First-principles data

rev-vdW-DF2 run on CHNC(CH3)NC on Rh(111) finished: nearest-neighbour C_ads–Rh_surf distance = 1.99 angstrom, nearest-neighbour N_ads–Rh_surf distance = 1.99 angstrom, longest C-N bond length in the adsorbate = 1.36 angstrom, C-C bond length of the adsorbed species = 1.49 angstrom